First-principles data

We ran PET-MAD-S 1.6 (machine-learned potential) on Ga2BAsSb2 [P3m1, no. 156] and found that its ΔHf is -0.03 eV/atom. We ran DFT (PBEsol) on Sr2ZrRuO6 [I4/m] (-4.5% biaxial strain in the (001) plane, other dimensions held) and found that its calculated bandgap energy is 0.00 eV. We ran r2SCAN meta-GGA on Ba3Ti2SnO9 [Cmmm] and found that its distance from O to its farthest first-shell neighbor is 2.082 Å. We ran r2SCAN meta-GGA on HfNb2TiO8 [Pm, no. 6] (+2.4% uniaxial deformation along [100]) and found that its mean atomic volume is 11.7 Å3/atom. When ZrReS4 [P-6m2] is calculated with r2SCAN meta-GGA, the net magnetic moment μ is 0.06 μ_B/atom. We ran r2SCAN+D4 on lithium nitride hydride (Li4NH) [I4_1/a, no. 88] and found that its calculated direct gap Eg,dir is 2.850 eV. As measured, SrO (Fm-3m) has a shear modulus of 58.7 GPa, a Young's modulus of 143 GPa (cubic, polycrystal, 293 K, isotropic average from single-crystal data), a C11 of 160.1 GPa (rock salt, single crystal), a C12 of 45 GPa and a C44 of 56 GPa (NaCl type, single crystal, 298 K, adiabatic). We ran r2SCAN meta-GGA on rock salt strontium oxide and found that its polycrystalline shear modulus in the Voigt-Reuss-Hill approximation is 59.95 GPa, its VRH Young's modulus is 148.2 GPa, its second-order elastic constant C11 is 185.0 GPa, its second-order elastic constant C12 is 47.94 GPa and its second-order elastic constant C44 is 54.83 GPa. We ran HSE06 hybrid DFT on Mg2HfSiO6 [R3, no. 146] (in the unit cell of Mg2TiSiO6) and found that its calculated direct gap Eg,dir is 6.968 eV.